Simulation summary

| compound | space group | system | theory | remark | result |
|---|---|---|---|---|---|
| gas-phase dissociation La(iPr-fmd) → La + iPr-fmd | - | iPr-fmd: N,N'-diisopropylformamidinato | ωB97M-V//ωB97X-D3(BJ) | not checked against measurements; a ground state's spin is unsure; an atom's spin-orbit lowering may be too small | D_0 4.51 eV |
| the gas-phase dissociative ionization e⁻ + SiH3Ph → SiH3⁺ + Ph + 2 e⁻ | - | - | PBE0-D3(BJ)//ωB97X-D3(BJ) | not checked against measurements | 0 K thermochemical limit for the reaction 12.21 eV |
| Ag on the Si site at the (110) twin boundary in MnP-type NiSi | - | solute coverage of 2.94 nm⁻² | PBEsol + Landauer transport | the same calculation in r2SCAN missed its lab check on pure metals' clean boundaries; may not be converged | increase in resistance-area product over the clean boundary 0.61 fΩ m²; ASR (area-specific resistance) 1.75 fΩ m²; average reflection probability R 52.0 %; Landauer conductance divided by cross-sectional area 0.2962 ×10¹⁵ S/m² |
| gas-phase electron-impact dissociative ionization C2HF5 + e⁻ → H⁺ + C2F5 + 2e⁻ | - | parent molecule: pentafluoroethane | r2SCAN-D4//ωB97X-D3(BJ) | - | 0 K thermochemical limit for the reaction 17.73 eV |
| beta-gallium sesquioxide | C2/m, monoclinic | N in an interstitial position (N_i), charge 0, spin 1/2, about C1 symmetry, nucleus: O with 3 Ga at 1.83 to 1.97 Å, 3.63 Å from the atom with the most spin | DFT-HSE06 | - | ¹⁷O A-tensor eigenvalue of smallest magnitude -6.40 MHz; intermediate-magnitude principal value of the ¹⁷O hyperfine tensor -6.42 MHz; largest-magnitude principal value of the ¹⁷O hyperfine tensor -12.5 MHz; core contribution to the ¹⁷O Fermi contact term 1.36 MHz |
| amorphous In-Ga-Zn oxide (In:Ga:Zn = 1:3:2) | - | O atom (of a hydroxyl; neighbours Ga at 1.88 Å (which has 4 O), Zn at 1.97 Å (4 O), Zn at 2.39 Å (5 O); H at 0.981 Å; 0.98 Å from the defect) at interstitial H (charge +1; as a hydroxyl; nearest metals Ga at 2.3 Å, Zn at 2.4 Å, Zn at 2.7 Å, Zn at 2.7 Å and Ga at 3.2 Å), 1 eV broadening, energy scale calibrated to ZnO's measured peak | r2SCAN with half a core hole | not checked against measurements; a learned potential made the glass | σ_peak (O K-edge absorption, 1st of 2 peaks) 1.85 Mb; σ_abs at O K-edge peak 2 of 2 0.72 Mb |
| pair of neutral P and I atoms in vacuum | - | pair energy minus the sum of the isolated-atom energies, lowest state found | scalar-relativistic ωB97M-V | not checked against measurements | interaction energy ΔE_int at 2 Å -0.838 eV; interaction energy ΔE_int at 2.2 Å -2.182 eV |
| am-InGaZnO4 | - | O atom (neighbours Ga at 1.94 Å (which has 5 O), In at 2.28 Å (6 O), In at 2.33 Å (5 O), Zn at 2.34 Å (5 O), In at 2.43 Å (6 O)), non-defective cell, melt-quench realization 6, spectrum broadened by 1 eV, photon energies calibrated using the experimental ZnO peak | r2SCAN with half a core hole | not checked against measurements; a learned potential made the glass | σ_peak (O K-edge absorption, 1st of 3 peaks) 0.96 Mb; σ_abs at O K-edge peak 2 of 3 1.01 Mb; peak absorption cross section σ_peak at the oxygen K edge (3rd peak out of 3) 1.21 Mb |
| Nb-doped polar orthorhombic (Pca2_1) Hf0.5Zr0.5O2 with Nb on 12.5% of the cation sites and compensating vacancies on 3.12% of the cation sites | - | fully relaxed, one Zr14Hf13Nb4O64 special quasirandom structure (SQS), single-domain, x_1 along the long axis and x_3 along P, with P referenced to fluorite | r2SCAN+rVV10 | not checked against measurements | d33 -3.2 pm/V; d31 -5.7 pm/V; d32 -4.1 pm/V; d15 -4.1 pm/V; d24 5.4 pm/V; effective piezoelectric coefficient d33,f of a clamped film along c -5.86 pm/V |
| amorphous oxide of In and Zn in the atomic ratio 2:1 | - | O atom (bonded to 3 In and 1 Zn; 3.80 Å from the defect) at interstitial H (charge -1; as H on metal; nearest metals In at 1.8 Å, In at 2.1 Å, In at 2.7 Å, Zn at 3.1 Å and Zn at 3.4 Å) | DFT-r2SCAN | not checked against measurements; a learned potential made the glass; usually not the lowest form at this charge; without the cell's charged background, about 0.2 eV higher per unit of positive charge; with the core hole its sign may differ | ΔEB(O 1s, initial state) with respect to the pristine-film O average -0.07 eV; change in the atom's initial-state O 1s binding energy on introducing the defect -0.07 eV |
| In-Ga-Zn oxide (amorphous, 1:3:6 metal atomic ratio) | - | Ga atom (bonded to 4 O; 3.40 Å from the defect) at interstitial H (charge +1; as a hydroxyl; nearest metals Zn at 2.5 Å, Zn at 2.5 Å, Zn at 2.5 Å, In at 2.6 Å and Zn at 3.1 Å) | DFT-r2SCAN | such values missed their lab check; a learned potential made the glass | NQCC C_Q for Ga-71 -16.2 MHz; EFG asymmetry parameter η 0.21 |
| gas-phase ion-pair formation e⁻ + Mo(tBu)Cl5 → Mo(tBu)Cl4⁺ (as loosely held pieces) + Cl⁻ + e⁻ | - | - | ωB97M-V//ωB97X-D3(BJ) | not checked against measurements; far from the other functionals; the neutral has a lower form | 0 K thermochemical limit for the reaction 4.42 eV |
| charge-compensated Sr-doped tetragonal ZrO2 (P42/nmc) with Sr on 9.38% of cation sites and vacancies on 4.69% of O sites | - | fully relaxed Zr29Sr3O61 supercell, one special quasi-random structure | DFT-HSE06 | not checked against measurements; the tetragonal cell is distorted, and is tetragonal only on average; the cell is held, and may deform if free; nearer to cubic than to tetragonal | mean optical dielectric constant 4.54 |
| Ir(111)-(2×2) with 0.25 ML of O in fcc sites | - | O atom (in C10H10Co2O4; bonded to C; O-C 1.15 Å; one of 2 alike) of reacted dicobalt hexacarbonyl tert-butylacetylene (split into C10H10Co2O4 (on Ir), CO (on Ir and O) and CO2 (with O from the slab, with no bond to the surface)), θ = 0.98 nm⁻² | RPBE ΔSCF on r2SCAN+rVV10 geometries | its lab check passed, but had no case like this; other products may be lower | O 1s binding energy (referenced to the Fermi level, calibrated to one measured line) 531.86 eV |
| gallium monoarsenide | - | H in an interstitial position (H_i), charge +1, atom: Ga with 1 H at 1.87 Å and 3 As at 2.40 Å, 1.9 Å from the defect | DFT-r2SCAN | - | QTAIM atomic charge of Ga in the ground state 0.66 e; defect-induced change in the Bader charge on gallium -0.01 e |
| reaction Ti(N(CH3)2)3(NH2)(Cp)* + H* → Ti(N(CH3)2)2(NH2)(Cp)* + HN(CH3)2* on N/Ti-terminated TiN(100) | - | - | RPBE//rev-vdW-DF2 | this method puts whole depositions too far uphill | ΔE of reaction with adsorbates at infinite separation -1.67 eV |
| monoclinic diarsenic triselenide | - | P incorporated on the Se sublattice (P_Se), 4e position, CN = 2 (As), average neighbour distance 2.41 Å | DFT-HSE06 | - | distance between P and its nearest neighbor Se in the +1 charge state 2.27 angstrom; distance of the P atom from the lattice site, charge +1 0.36 angstrom; distance between P and its nearest neighbor As in the -1 charge state 2.29 angstrom; distance of the P atom from the lattice site, charge -1 0.40 angstrom |
| HgPt2Se3 | P-3m1 | r2SCAN structure | HSE06 + Boltzmann transport with a constant relaxation time | the same calculation in r2SCAN missed its lab check on Hall coefficients for a constant mean free path; this method found a gap on its coarse mesh, which may be false | ordinary Hall coefficient R0 at 295 K in a weak field parallel to a (negative for electron-like carriers) -102 ×10⁻¹⁰ m³/C; initial slope dρ_H/dB of the ordinary Hall resistivity at 295 K for B ∥ c (negative if electron-like) -101 ×10⁻¹⁰ m³/C; directional mean of the ordinary Hall coefficient for ωcτ ≪ 1 at 295 K (RH < 0 for electrons) -102 ×10⁻¹⁰ m³/C |
| an adatom of Ge on free-standing monolayer 2H-MoS2 | - | - | rev-vdW-DF2 | not checked against measurements | formation energy when neutral (from diamond-structure Ge) 2.48 eV |
| H-terminated Si(111) (one H per top Si atom) with 5.2 H per nm² replaced by Br | - | A = 1.15 nm² per surface cell | HSE06//r2SCAN+rVV10 | r2SCAN+rVV10 missed its lab check on level shifts | energy of the slab's highest occupied electronic state, with the vacuum level at zero -5.85 eV; lowest unoccupied state of the slab, referenced to the vacuum level -4.20 eV |
| CoSi2(111) (bare, Si-Co-Si termination) | - | surface Si atom (bonded to 3 Co and Si, and to N of the adsorbate; 0.1 Å above the adsorbate-free surface's top heavy atom) beside intact adsorbed N2O, θ = 0.91 nm⁻² | r2SCAN on r2SCAN+rVV10 geometries | at best metastable, as a reacted form is lower | atoms-in-molecules (AIM) charge on Si in the ground state 1.06 e; Bader charge of Si with the core hole (hole charge included) 0.29 e |
| bcc Mo(110)/O/bcc Mo(110) junction with 7.1 O atoms per nm² | - | from bottom to top, no twist between close-packed directions | DFT-r2SCAN | an idealized interface; a lower structure may exist | average QTAIM (Bader) charge of the interlayer O atoms -1.21 e; nearest-neighbor O-Mo distance (shortest) 1.99 angstrom |
| 4H-carborundum | - | P–vacancy defect pair (P_C–Va_C), lowest-energy configuration for each charge state | DFT-HSE06 | not checked against measurements | defect relaxation volume in charge state +2 at EF = E_VBM 9.8 Å^3; Ω_rel for q = +2 with EF at the conduction-band minimum 10.6 Å^3; strain derivative of the defect formation energy, dE_f/dε, for biaxial tension in the (001) plane, q = +2, EF at the VBM -277 meV/%; strain derivative of the defect formation energy for uniaxial stress along [100] (tensile strain positive), charge state +2, EF at the VBM, minimum over defect orientations -174 meV/%; maximum strain derivative of the defect formation energy over orientations, uniaxial tension along [100], charge state +2, Fermi level at the VBM -12 meV/% |
| monoclinic HfO2 | P21/c | interstitial Cu, in its lowest form at each charge | DFT-HSE06 | not checked against measurements | ε(+1/-1) − E_VBM at ΔV/V = -1.5% (hydrostatic) 4.906 eV; ε(+1/-1) − E_VBM at ΔV/V = +1.5% (hydrostatic) 4.815 eV; (+1/-1) charge transition level above the VBM at -2% biaxial strain in the (001) plane 5.024 eV; (+1/-1) charge transition level above the VBM at +2% biaxial strain in the (001) plane 4.763 eV; ε(+1/-1) − E_VBM under [100] uniaxial stress at -1% strain 4.913 eV; ε(+1/-1) − E_VBM under [100] uniaxial stress at +1% strain 4.789 eV |
| gaseous WH2F3 | - | name: trifluorodihydridotungsten | r2SCAN-D4//ωB97X-D3(BJ) | not checked against measurements; a ground state's spin is unsure | adiabatic electron affinity (AEA) 2.05 eV; first VDE of the corresponding monoanion 2.36 eV |
| CH3CH2O adsorbed on Rh(111) | - | - | r2SCAN+rVV10//rev-vdW-DF2 | the same calculation in rev-vdW-DF2 missed its lab check; the slab's lower magnetic state isn't used | formation energy (gas-phase references: CH4, H2O, H2) 1.19 eV |
| B at the coincidence boundary between Mo (110) and hexagonal wurtzite AlN (000-1) terminated by N | - | solute coverage 1 atom per 0.84 nm², 6:5 coincidence cell, 19.5° rotation, AlN strained 1.4% and -0.6% | RPBE | the same calculation in r2SCAN missed its lab check; an idealized interface, with no sites tried inside the AlN | Δ(2γ_int) per solute atom in the Rice-Wang model, solute on the Mo fracture surface (negative = embrittling) 0.20 eV |
| amorphous SiO2 with 4.1 OH/nm² | - | reaction [C2F3O2]* + Ru(EtCp)2 → EtCp* + [C2F3O2]Ru(EtCp) (Ru(EtCp)2 = bis(ethylcyclopentadienyl)ruthenium) at a full inhibitor layer of CF3COOH (bound by CF3COOH + OH* → C2O2F3* + H2O; 3.4 per nm²), less one molecule per cell,, 1.45 nm² supercell, gas pressure 10 Pa | transition-state theory on r2SCAN+rVV10 | not checked against measurements; a higher saddle may lie on the way; from a constrained structure, not a true saddle; one patch of a glass that a learned potential made; the slab has a lower form; with estimated vibrations | log10 of the attempt frequency for reaction from the adsorbed state in s⁻¹ at 250 °C 11.1; log10 of the first-order rate constant for reaction of the adsorbed species, in s⁻¹, at 250 °C -12.8 |
| reaction [ReO3(OH)(H2O)](aq) ⇌ [ReO4]⁻(aq) + H2O + H⁺(aq) | - | - | PBE0-D3(BJ)/SMD//B3LYP-D4 with 12 explicit outer waters | the same calculation in ωB97M-V/SMD missed its lab check; the method's mean absolute error on like measurements is 2.2 log units; a species may have a lower form | pK_a at 25 °C -7.8 |
| amorphous oxide of In and Ga in the atomic ratio 3:1 | - | O atom (bonded to 3 In and 1 Ga at 1.89 to 2.27 Å), quenched structure 1, no defects | r2SCAN with semicore states | such values missed their lab check; a learned potential made the glass | ¹⁷O quadrupole coupling constant (C_Q) 2.91 MHz |
| zinc monosulfide | F-43m, cubic | (111) coherent twin boundary, rotation-type twin | r2SCAN with an RPA correction | not checked against measurements | planar fault energy 2.8 mJ/m² |
| gas-phase dissociative ionization e⁻ + AlMe2(NCO) → AlMe(NCO) + CH3⁺ + 2 e⁻ | - | - | r2SCAN-D4//ωB97X-D3(BJ) | not checked against measurements | 0 K thermochemical limit for the reaction 13.44 eV |